Computed values

According to ωB97M-V//r2SCAN+rVV10, the reaction O-H* + Si(nPr)Cl3 → O-Si(nPr)Cl2* + HCl (Si(nPr)Cl3 = trichloro(propyl)silane) on OH-terminated amorphous Al₂O₃ (7.2 OH nm⁻²) (simulation cell cross-section 1.11 nm²) (remark: r2SCAN+rVV10 missed its lab check on barriers; a lower path may exist; an adduct forms first, over the path's highest saddle; one patch of a glass that a learned potential made; the slab has a lower form) has a transition-state energy of an earlier step on adsorption (relative to the separated reactants) of -0.64 eV.